bismuth gold chloride BiAuCl6 (No. 2) by r²SCAN+rVV10 -> shear modulus 9.5 GPa, elastic modulus (E) 24.4 GPa, Poisson's ratio 0.29, crystallographic density Dx 4.86 g cm⁻³, K 15.5 GPa, AU 2.3
intermetallic La8Zn2In (No. 12) by r²SCAN -> size of the In NMR quadrupolar coupling CQ 113 MHz, highest zero-field quadrupole resonance frequency of the In nuclei 18.8 MHz
Fe6BC (No. 26) by r²SCAN -> formation energy per atom 0.01 eV per atom
rubidium yttrium hafnium selenide Rb2Y2HfSe6 (No. 12) by r²SCAN+rVV10 -> 4p orbital population per Rb atom (occupied states) 6.0, centroid of the occupied Rb 4p PDOS (E_VBM = 0) -10.67 eV, 4d orbital population per Y atom (occupied states) 1.8, 5d orbital population per Hf atom (occupied states) 2.5, 4p orbital population per Se atom (occupied states) 4.8, centroid of the occupied Se 4p PDOS (E_VBM = 0) -1.82 eV
rubidium mercury gallium iodide RbHgGa2I8 (No. 147) by HSE06 -> calculated E_gap 0.52 eV
manganese oxide Mn7O12 (No. 204) by HSE06 -> maximum magnitude of the atomic-sphere moment μ(Mn) 3.36 μ_B
intermetallic TiV2Mo6 (No. 12) by r²SCAN -> calculated E_gap 0.00 eV
BiGaTe (Cm) by r²SCAN+rVV10 -> 6s orbital population per Bi atom (occupied states) 1.8, centroid of the occupied Bi 6s PDOS (E_VBM = 0) -10.20 eV, 6p orbital population per Bi atom (occupied states) 3.1, centroid of the occupied Bi 6p PDOS (E_VBM = 0) -1.83 eV, 4s orbital population per Ga atom (occupied states) 1.2, centroid of the occupied Ga 4s PDOS (E_VBM = 0) -6.29 eV